First-principles data

crystal	space group	functional	result
LaSnGe	Cmcm	r²SCAN	density of states at the Fermi level 0.62 per eV per atom
La6GeP2S3	C2/m	r2SCAN+rVV10	lightness (L*) 56; colour parameter a* -1; CIELAB b* -8; colour coordinate C* (CIELAB) 8
Zr2Ru5GeSi2	P4/mbm	r²SCAN	4p-projected electron count per Ge site in the occupied bands 2.7; band center ε_4p − E_F of occupied Ge states -4.09 eV; 3p-projected electron count per Si site in the occupied bands 2.6; band center ε_3p − E_F of occupied Si states -4.74 eV
RbCeScCl6	C2/c	r2SCAN+U	electron effective mass along the a axis 17 m_0; electron effective mass along b 36 m_0
Tl2SrNpF8	Pmmm	r²SCAN	ΔE_f -3.37 eV/atom
NaSn2As2	R-3m	r2SCAN+rVV10	V_zz at the As nucleus -4.33 ×10²¹ V/m²; As-site field-gradient asymmetry parameter 0.00; magnitude of e²qQ/h at the As site 32.5 MHz; position of the highest-frequency peak in the arsenic NQR spectrum 16.3 MHz
Ca2PdCu4Ge3	P-4m2	r²SCAN	mean net atomic charge of Ca from Bader analysis 1.42 e; mean net atomic charge of Pd from Bader analysis -0.56 e; mean net atomic charge of Cu from Bader analysis -0.22 e; mean net atomic charge of Ge from Bader analysis -0.47 e
AuScO2	R-3m	r²SCAN	cell volume per atom 13.8 Å³ per atom
K2TlInI4	P2/m	r2SCAN+rVV10 shifted to the HSE06 gap	direct optical absorption onset E_onset at 1 μm⁻¹ 3.48 eV; calculated absorption onset relative to the band gap 0.21 eV; direct optical absorption onset E_onset at 10 μm⁻¹ 4.02 eV; direct absorption coefficient at 589 nm 0.00 per μm; limiting efficiency of a 0.5-micrometre-thick solar cell based on the direct absorption spectrum 1.5 %
Li4Cu2GaGe	P-4m2	r²SCAN	calculated energy band gap 0.00 eV
Mg3AgIn2	P4/mmm	r²SCAN	V_zz at the Ag nucleus 3.59 ×10²¹ V/m²; Ag-site field-gradient asymmetry parameter 0.00; V_zz at the In nucleus -2.84 ×10²¹ V/m²; In-site field-gradient asymmetry parameter 0.00; magnitude of e²qQ/h at the In site 53.1 MHz; position of the highest-frequency peak in the indium NQR spectrum 8.85 MHz
C19H12BrN3O2	P-1	r2SCAN+rVV10	energy separation between the two highest valence bands 0.35 eV
BaLaCuS3	Pnma	r²SCAN	elastic tensor component C44 42.5 GPa; elastic tensor component C55 39.4 GPa; elastic tensor component C66 34.9 GPa
InTiTe2	P-3m1	r2SCAN+rVV10	Im ε_inter at ħω = 3 eV 15; Im ε_inter at ħω = 5 eV 8.2
TlTmS2	R-3m	r2SCAN+rVV10	electron effective mass in the ab plane 1.0 m_0; effective electron mass in the c direction 0.66 m_0
Ti2WCo	P4/mmm	r²SCAN	σ_abs/V for a small spherical nanoparticle in water at λ = 400–700 nm 11 μm²/μm³; σ_abs/V for a small spherical nanoparticle in water at λ = 700–1350 nm 4.6 μm²/μm³
Mn3O4F2	P-1	r2SCAN+U	closest Mn–O contact distance 1.81 angstrom; closest Mn–F contact distance 1.96 angstrom
Ru4CuGa5	P4/mmm	r²SCAN	shear elastic modulus 86.9 GPa; modulus of elasticity in tension 227 GPa; Poisson ratio 0.31; mass density 10.1 g/cc; incompressibility K 198 GPa; elastic anisotropy index Aᵁ 0.10
Ca3In	P6_3/mmc	r²SCAN	Re ε_r at 633 nm wavelength -4.9; imaginary permittivity ε″ at 633 nm 14
C20H17O2P	Cc	r2SCAN+rVV10	cell volume per atom 9.8 Å³ per atom
NiCu2Zn6	P-3m1	r²SCAN	mean Ni Bader volume 12.7 Å^3; mean Cu Bader volume 12.7 Å^3; mean Zn Bader volume 12.8 Å^3
Ba2RhPtGe	P4/nmm	r²SCAN	plasma frequency ω_p 2.34 eV; RMS Fermi velocity 4.14 ×10⁵ m/s; ρλ 38.6 ×10⁻¹⁶ Ω m²; plasma frequency along the direction where it is lowest 1.14 eV; plasma frequency along the direction where it is highest 2.75 eV; product of bulk resistivity and mean free path (ρ_0λ) along the optimal axis 28.0 ×10⁻¹⁶ Ω m²
ScZr5Ru4	P4/mmm	r²SCAN	lightness (L*) 78; colour parameter a* 0.00; CIELAB b* 4; colour coordinate C* (CIELAB) 4
K3MgCd2Cl9	P-3m1	r2SCAN+rVV10	electron effective mass in the ab plane 0.32 m_0; effective electron mass in the c direction 0.36 m_0
Ni3Co3Te8	R-3m	r²SCAN	ρλ along the worst axis 26.3 ×10⁻¹⁶ Ω m²
Zr3Ni4Ge2	P-62m	r²SCAN	magnetic moment per atom 0.00 μB/atom
V4Rh5Pt4	I4/m	r²SCAN	ρλ along the worst axis 18.4 ×10⁻¹⁶ Ω m²; transport spin polarization -5 %
BaCrS2	P4/nmm	r²SCAN	magnitude of e²qQ/h at the Cr site 14.2 MHz; position of the highest-frequency peak in the chromium NQR spectrum 7.11 MHz
RbPtSi	Cmce	r²SCAN	N(E_F) including spin-orbit coupling 0.22 per eV per atom; atomisation energy per atom including spin-orbit effects 4.07 eV/atom
Ag2Ga3Al6	R-3m	r²SCAN	bare Drude plasma energy 8.16 eV; smallest eigenvalue of the unscreened plasma frequency tensor 6.75 eV; lowest plasmon frequency 14.50 eV; plasmonic figure of merit −ε′/ε″ at 633 nm 2.1; solar absorptance at zero transmittance 12 %; daylight transmittance of a 10 nm film 10 %
Ti2PdPtCu2Al2	P-4m2	r²SCAN	Ti 3d partial density of states at the Fermi level per eV per Ti atom 1.00; Pd 4d partial density of states at the Fermi level per eV per Pd atom 0.14; Pt 5d partial density of states at the Fermi level per eV per Pt atom 0.24; Cu 3d partial density of states at the Fermi level per eV per Cu atom 0.17; Al 3p partial density of states at the Fermi level per eV per Al atom 0.24
Hf3Rh4Si4	Immm	r²SCAN	bulk modulus B 206 GPa